First-principles data

At the rev-vdW-DF2 level, CH3NCH2(ads) → CH3NCH(ads) + H(ads) on the Mo(111) surface (remark: not checked against measurements) shows a reaction energy E_rxn, non-interacting separate adsorbates of -0.12 eV.
According to r²SCAN+rVV10//rev-vdW-DF2, the reaction Ti(CH3)Cp2* → Ti(CH3)(Cp)* + (Cp)* on Al-terminated Al3Ti(110) (remark: this method puts whole depositions too far uphill) has a reaction energy E_rxn, non-interacting separate adsorbates of -0.10 eV.
According to rev-vdW-DF2, the reaction Ta((CH3)3CN)(N(CH3)2)3* → Ta((CH3)3CN)(CH3NCH2)(N(CH3)2)2* + H* on Si-terminated TaSi2(10-12) (remark: this method puts whole depositions too far uphill) has a reaction energy E_rxn, non-interacting separate adsorbates of -0.18 eV.
According to HSE06-D3(BJ)//r²SCAN+rVV10, the reaction [C4H8O]* + Ru(dmbd)(CO)3 → [C4H8O]Ru(dmbd)(CO)2* + CO (Ru(dmbd)(CO)3 = tricarbonyl(2,3-dimethylbutadiene)ruthenium) at a full inhibitor layer of butanal (bound by butanal → C4H8O*; 0.9 per nm²) on amorphous Si3N4 with 4.3 NH2 and 4.3 NH per nm² (1.16 nm² cell) (remark: not checked against measurements; a spectator ligand has slipped on or left its metal; its edge-sharing tetrahedra may be unusually reactive; one patch of a glass that a learned potential made; the slab has a lower form) has a reaction energy to the adsorbed products, relative to the separated reactants of 1.63 eV and a reaction energy between isolated reactants and isolated products of 1.87 eV.
At the RPBE//rev-vdW-DF2 level, the surface step CH2C(O)CHNCH2O* + O* → CH2C(O)CHNCHO* + OH* on the (111) face of copper (remark: not checked against measurements) shows a reaction energy E_rxn, non-interacting separate adsorbates of -0.39 eV.
According to optB88-vdW//rev-vdW-DF2, the reaction Rh(EtCp)(cod)* → Rh(cod)* + (EtCp)* on Rh(111) (cod: 1,5-cyclooctadiene) (remark: this method puts whole depositions too far uphill) has a reaction energy E_rxn, non-interacting separate adsorbates of -2.09 eV.
At the rev-vdW-DF2//r²SCAN+rVV10 level, the etch step *RuO2 + *Cl → RuO2Cl(g) (the Ru is an adatom, and takes Cl from the terrace) on Ru(0001) with a terrace Cl coverage of 1.0 nm⁻² (in-plane supercell area: 1.01 nm2) (remark: not checked against measurements) shows a reaction energy to the most stable adsorbed product state found of 0.61 eV.
At the PBE0-D3(BJ) on r²SCAN+rVV10 geometries level, the reaction Si-C + HF → Si-F + H-C of one molecule with one Si-C bond in hydrogenated amorphous silicon carbon nitride (SiCN:H) with 21 at.% H (model composition Si46N32C26H28) (a single 1.91 Å bond, picked for its low product energy, between the attacked Si (bound to 2 N, 2 C) and the leaving C (bound to 1 H, 3 Si, angles to the bond 84°, 114°, 122°)) (remark: the same calculation in r2SCAN+rVV10 missed its lab check on reaction energies; the glass is a bond-switching model; this glass's gap and easiest reactions may be those of defects) shows an E(product) − E(empty glass) − E(free molecule) of -2.17 eV.
At the r²SCAN+rVV10//rev-vdW-DF2 level, dissociation of adsorbed SiCH3 into adsorbed CH3 and an adsorbed Si atom on Si-terminated Mo3Si(110) (remark: not checked against measurements) shows a reaction energy E_rxn, non-interacting separate adsorbates of 0.20 eV.
At the r²SCAN+rVV10 level, the reaction MoCl5 → MoCl4* + Cl* at a full inhibitor layer of 2,2,6,6-tetramethyl-3,5-heptanedione (enol) (bound by Hthd → C11H19O2* + ½ H2; 1.3 per nm²), less one molecule per cell, on bare W(110) (1.48 nm² cell) (remark: not checked against measurements; other bonds change too) shows a reaction energy to the adsorbed products, relative to the separated reactants of -7.71 eV.
According to rev-vdW-DF2//r²SCAN+rVV10, the reaction Ge2H6(g) → GeH3* + GeH3* (dissociative adsorption) at the two atoms of one dimer (bare Ge and bare Ge) on H-passivated Si0.75Ge0.25(001)-2×1, except at the reaction site, pseudomorphic to Si with −1.0% in-plane strain (2.36 nm² simulation cell) (remark: not checked against measurements; one random arrangement of the alloy; other bonds change too; the product isn't quite the equation's) has an energy of the product relative to the separated reactants of -0.53 eV.
According to rev-vdW-DF2, COH* dissociation to CO* + H* on the Al3Sc(111) surface exposing both Al and Sc (remark: not checked against measurements) has a reaction energy E_rxn, non-interacting separate adsorbates of -0.99 eV.
At the HSE06-D3(BJ)//r²SCAN+rVV10 level, the etch step (*Ge)2(*GeH)GeH + H(g) → (*Ge)2GeH2 + *GeH• (H• breaking the Ge-Ge dimer bond) on (2×1)-reconstructed Ge(100) surface with each dimer atom capped by a single H (lateral cell size: 1.28 nm²) (remark: not checked against measurements) shows an E(product) − E(separated reactants) of -1.28 eV.
At the ωB97M-V//r²SCAN+rVV10 level, the reaction O-H* + Ru(EtCp)2 → O-Ru(EtCp)* + EtCpH (Ru(EtCp)2 = bis(ethylcyclopentadienyl)ruthenium) at a full inhibitor layer of acetylacetone (enol) (bound by Hacac + OH* → C5H7O2* + H2O; 3.0 per nm²), less one molecule per cell, on hydroxylated m-ZrO2(-111), bridging OH coverage 4.5 nm⁻² (1.33 nm² periodic slab model) (remark: not checked against measurements; the reference layer relaxed to a lower form) shows a reaction energy to the adsorbed products, relative to the separated reactants of 1.18 eV and a reaction energy between isolated reactants and isolated products of 1.27 eV.
According to r²SCAN+rVV10, the reaction OH* + Hhfac → hfac* + H2O (Hhfac = hexafluoroacetylacetone (enol)) on amorphous Al2O3 surface with an OH density of 7.2 nm⁻² (1.11 nm² periodic slab model) (remark: not checked against measurements; one patch of a glass that a learned potential made; the slab has a lower form) has a reaction energy to the adsorbed products, relative to the separated reactants of -1.49 eV, a reaction energy between isolated reactants and isolated products of -0.09 eV and an energy required to desorb the gaseous product of 1.39 eV.
At the rev-vdW-DF2 level, decomposition of adsorbed Ti(NH3)Cl3 to adsorbed TiCl3 and adsorbed NH3 on N/Ti-terminated TiN(100) (remark: this method puts whole depositions too far uphill) shows a reaction energy E_rxn, non-interacting separate adsorbates of 0.31 eV.
At the RPBE//r²SCAN+rVV10 level, the etch step (*Si)SiF3 + *Si-F → *Si + *Si + SiF4(g) (SiF4 leaving, with a neighbour's F; once the site has reacted with 2 F2) on Si(111) with every top Si atom bearing a single F (in-plane supercell area: 1.15 nm2) (remark: not checked against measurements; an adsorbed atom starts beneath the surface) shows an energy of reaction to the adsorbed products, desorption energy not included of -1.14 eV.
According to r²SCAN+rVV10, the reaction O-H* + Hf(NMe2)4 → O-Hf(NMe2)3* + HNMe2 (first ligand exchange) on GaN(0001), with OH on three in four of the top Ga atoms and H2O on the rest (1.05 nm² simulation cell) (remark: not checked against measurements; other bonds change too; the polar slab has an unscreened field) has an energy of the separated products relative to the separated reactants of -3.04 eV and an E_rxn with the gaseous product still adsorbed, relative to the separated reactants of -2.38 eV.
According to rev-vdW-DF2, the elementary step MoO2Cl2* + SiH3* → MoO2Cl* + SiH3Cl* on Si-terminated Mo5Si3(110) (remark: this method puts whole depositions too far uphill) has a reaction energy E_rxn, non-interacting separate adsorbates of 0.08 eV.
According to optB88-vdW//rev-vdW-DF2, the scission of chain-like *C6 into *CCCC and *C2 on the Ni/Si-terminated (111) facet of NiSi (chain-C6: a chain of bare carbon atoms) (remark: not checked against measurements; the surface itself rearranges) has a reaction energy E_rxn, non-interacting separate adsorbates of -0.30 eV.
At the rev-vdW-DF2 level, the reaction cyclo[CH(SiCl3)CHCHCHCH]* → cyclo[CH(SiCl2)CHCHCHCH]* + Cl* on Si-terminated C49-TiSi2(021) (axes a < c < b) (remark: not checked against measurements) shows a reaction energy E_rxn, non-interacting separate adsorbates of -0.82 eV.
At the rev-vdW-DF2//r²SCAN+rVV10 level, the reaction O-[C3H9Si]* + Hf(NMe2)4 → O-Hf(NMe2)3* + [C3H9Si]NMe2 (Hf(NMe2)4 = tetrakis(dimethylamido)hafnium) at a full inhibitor layer of (diethylamino)trimethylsilane (bound by SiMe3(NEt2) + H* → SiC3H9* + C4H11N; 2.5 per nm²) on amorphous HfO2 surface with an OH density of 6.7 nm⁻² (1.19 nm² periodic slab model) (remark: not checked against measurements; one patch of a glass that a learned potential made; other bonds change too) shows a reaction energy to the adsorbed products, relative to the separated reactants of -0.11 eV and a reaction energy between isolated reactants and isolated products of -0.10 eV.
At the optB88-vdW//rev-vdW-DF2 level, the elementary step SiBr2CH3* → SiBrCH3* + Br* on the Si-terminated (210) surface of HfSi (cell with b < c < a) (remark: not checked against measurements) shows a reaction energy E_rxn, non-interacting separate adsorbates of -0.20 eV.
According to optB88-vdW//rev-vdW-DF2, the reaction NiF2* → NiF* + F* on Ni-terminated δ-Ni2Si(100) (axes b < a < c) (remark: this method puts whole depositions too far uphill; a pose with a barely broken bond is lower) has a reaction energy E_rxn, non-interacting separate adsorbates of -0.64 eV.
At the r²SCAN+rVV10 level, the etch step (*Si)GeF3 + *Si-F → *Si + *Si + GeF4(g) (GeF4 leaving, with a neighbour's F; once the site has reacted with 2 F2) on Si0.5Ge0.5(100)-(2×1) surface, each dimer atom capped by one F (initial bond lengths at one Ge site: Ge–F 1.70, 1.74, 1.75 Å, Ge–Si 2.38 Å, cell area 1.22 nm²) (remark: this method missed its lab check on desorption; one random arrangement of the alloy; other bonds change too) shows a reaction energy including product desorption of 2.63 eV and a ΔE_des of the gaseous product of 0.54 eV.
At the HSE06-D3(BJ)//r²SCAN+rVV10 level, the reaction H2 → H* + H* on Cu2O(100) with bridging OH at an areal density of 5.6/nm², standing in for copper's native oxide (1.43 nm² periodic slab model) (remark: not checked against measurements) shows a reaction energy to the adsorbed products, relative to the separated reactants of 0.04 eV.
At the r²SCAN on r²SCAN+rVV10 geometries level, the reaction B-O + HF → B-F + H-O of one molecule with one B-O bond in borophosphosilicate glass with three B and two P to 14 Si (modelled as Si28B6P4O75) (lowest found in a search over such bonds) (remark: the same calculation in r2SCAN+rVV10 missed its lab check on reaction energies; the glass is a bond-switching model; the attacked bond doesn't fully break) shows an E(product) − E(empty glass) − E(free molecule) of -1.00 eV.
At the r²SCAN on r²SCAN+rVV10 geometries level, the reaction B-C + HF → B-F + H-C of one molecule with one B-C bond in amorphous SiBCN network in which 8% of the atoms are hydrogen (simulation cell Si28B24N54C8H10) (minimum from a search over such bonds) (remark: the same calculation in r2SCAN+rVV10 missed its lab check on reaction energies; the glass is a bond-switching model; this glass's gap and easiest reactions may be those of defects) shows an E(product) − E(empty glass) − E(free molecule) of -2.24 eV.
At the optB88-vdW//rev-vdW-DF2 level, CH3CH2NHCH3(ads) → CH3NHCH2CH2(ads) + H(ads) on the Ni(111) surface (remark: not checked against measurements) shows a reaction energy E_rxn, non-interacting separate adsorbates of 0.13 eV.
According to rev-vdW-DF2, the reaction CH2CC(O)CHCCC* → CHCC(O)CHCCC* + H* on Ir(211) (remark: not checked against measurements) has a reaction energy E_rxn, non-interacting separate adsorbates of -0.22 eV.
At the r²SCAN+rVV10 level, the reaction H(g) + H* → H2(g) (abstraction by a radical) at a surface In atom on H-passivated InN(0001) (H coverage of 3/4 monolayer, surface supercell of 1.30 nm²) (remark: not checked against measurements) shows an energy of the separated products relative to the separated reactants of -2.14 eV, an E_rxn with the gaseous product still adsorbed, relative to the separated reactants of -2.30 eV and an energy of desorption of the gaseous product of 0.16 eV.
According to optB88-vdW//rev-vdW-DF2, *Al(CH3)3 + *RhCl3 → *Al(CH3)3Cl + *RhCl2 on the mixed Al/Rh-terminated RhAl(110) surface (remark: this method puts whole depositions too far uphill; a pose with a barely broken bond is lower) has a reaction energy E_rxn, non-interacting separate adsorbates of -0.43 eV.